Simulation summary

[r2SCAN meta-GGA] Li2AuTaSe2S2 (No. 42), keeping the Li2AgTaSe2S2 lattice: hole mass (harmonic mean over directions) = 0.973 m_e
[r2SCAN meta-GGA] SrPb2Te3 (No. 164): hole mass (harmonic mean over directions) = 0.267 m_e, median energy of the optical transitions = 3.218 eV
[DFT-LDA] MgAl2Se2Te2 (No. 5) (remark: doubtful): hole mass (harmonic mean over directions) = 0.901 m_e
[r2SCAN+rVV10] C5H13N3O3 (P-1), -2% biaxial strain in the (001) plane (remark: doubtful): hole mass (harmonic mean over directions) = 6.887 m_e
[rVV10] ScSiSe3 (No. 162) (remark: doubtful): hole mass (harmonic mean over directions) = 1.209 m_e
[GLLB-SC] hexagonal LiO (P63/mmc), +1.5% uniaxial strain along [1-100], other dimensions held (remark: doubtful): hole mass (harmonic mean over directions) = 3.155 m_e
[rVV10] C5H8Te3 (No. 15), under 2 GPa: hole mass (harmonic mean over directions) = 0.647 m_e
[DFT-LDA] Al2GaPAs2 (No. 44), strained +6.75% in shear between [100] and [001]: hole mass (harmonic mean over directions) = 0.230 m_e, energy relative to the unstrained cell = 17.53 meV/atom, shear stress = 3.855 GPa
[r2SCAN meta-GGA] Bi2S3 (No. 159), biaxially strained by +0.8% in the (0001) plane (remark: doubtful): hole mass (harmonic mean over directions) = 1.189 m_e
[rev-vdW-DF2] N2O (No. 62) (remark: doubtful): hole mass (harmonic mean over directions) = 7.459 m_e
[DFT-LDA] zinc blende GaN, uniaxial [110] strain of -1.6%: hole mass (harmonic mean over directions) = 0.375 m_e, energy relative to the unstrained cell = 2.817 meV/atom, uniaxial stress, positive in tension = -4.665 GPa [measured: unstrained GaN (P63mc): hole mass = 0.6 m_e (density-of-states)]
[GFN1-xTB (tight binding)] SiC (No. 156): hole mass (harmonic mean over directions) = 0.940 m_e [measured: SiC (alpha, wurtzite, P63mc): hole mass = 1 m_e (300 K)]
[SCAN] TiSi2O6 (C222): hole mass (harmonic mean over directions) = 2.099 m_e
[TPSS] SrBi2TiO6 (No. 146), under 6 GPa: hole mass (harmonic mean over directions) = 2.523 m_e
[DFT (PBEsol)] TlPbI3 (No. 63), biaxially strained by +1.2% in the (001) plane: hole mass (harmonic mean over directions) = 0.673 m_e, energy relative to the unstrained cell = 1.106 meV/atom, mean in-plane stress, positive in tension = 0.366 GPa
[HSE06+D3(BJ)] Ge2H2Cl4 (P21/c) (remark: doubtful): hole mass (harmonic mean over directions) = 6.870 m_e
[PBEsol+D3(BJ)] Al2In4SbPAs4 (Cm): hole mass (harmonic mean over directions) = 0.088 m_e
[r2SCAN meta-GGA] LuNiF5 (No. 15) (remark: doubtful): hole mass (harmonic mean over directions) = 7.820 m_e
[r2SCAN meta-GGA] MgB2S4 (No. 87): hole mass (harmonic mean over directions) = 0.669 m_e, shear modulus (Hill average) = 30.32 GPa, Young's modulus (Hill average) = 73.35 GPa, elastic constant C11 = 69.34 GPa, elastic constant C12 = 19.68 GPa
[r2SCAN meta-GGA] Mg6Te5Se (No. 12), strained +3.6% in shear between [001] and [010]: hole mass (harmonic mean over directions) = 0.356 m_e, energy relative to the unstrained cell = 3.635 meV/atom, shear stress = 1.277 GPa
[DFT (PBEsol)] HfGeO4 (C2/m) (remark: doubtful): hole mass (harmonic mean over directions) = 2.222 m_e
[r2SCAN meta-GGA] NaHg2GaS4 (I-42m), +2.25% biaxial strain in the (001) plane: hole mass (harmonic mean over directions) = 0.393 m_e, energy relative to the unstrained cell = 2.720 meV/atom, mean in-plane stress, positive in tension = 0.773 GPa
[HSE06+D3] dry ice (CO2), under 4 GPa (remark: doubtful): hole mass (harmonic mean over directions) = 3.313 m_e
[TASK] GeBi2Sb2Te7 (No. 164): hole mass (harmonic mean over directions) = 0.112 m_e
[r2SCAN+rVV10] Sn2HfGeO6 (R3): hole mass (harmonic mean over directions) = 0.473 m_e
[DFT (PBEsol)] RbNaBa2P2 (No. 115): hole mass (harmonic mean over directions) = 1.135 m_e, shear modulus (Hill average) = 10.43 GPa, Young's modulus (Hill average) = 27.73 GPa, elastic constant C11 = 42.05 GPa, elastic constant C12 = 25.48 GPa
[mTASK] PtN2 (Pa-3), +1% uniaxial strain along [001] (remark: doubtful): hole mass (harmonic mean over directions) = 0.235 m_e
[rMS-RPBEl] alpha-cristobalite SiO2 (No. 92), strained +4.5% in shear between [001] and [110]: hole mass (harmonic mean over directions) = 1.671 m_e, energy relative to the unstrained cell = 7.717 meV/atom, shear stress = 3.481 GPa
[vdW-DF-cx] Na6AsPS8 (No. 6) (remark: doubtful): hole mass (harmonic mean over directions) = 4.535 m_e
[r2SCAN+D3(BJ)] AlPSnS (No. 156): hole mass (harmonic mean over directions) = 0.420 m_e, shear modulus (Hill average) = 21.32 GPa, Young's modulus (Hill average) = 52.97 GPa, elastic constant C11 = 117.2 GPa, elastic constant C12 = 29.60 GPa
[r2SCAN+rVV10] SnPt3S8 (No. 12), biaxially strained by +2.4% in the (100) plane: hole mass (harmonic mean over directions) = 0.896 m_e, energy relative to the unstrained cell = 13.71 meV/atom, mean in-plane stress, positive in tension = 4.567 GPa
[r2SCAN+rVV10] FeSeSN3Cl2 (No. 2) (remark: doubtful): hole mass (harmonic mean over directions) = 2.752 m_e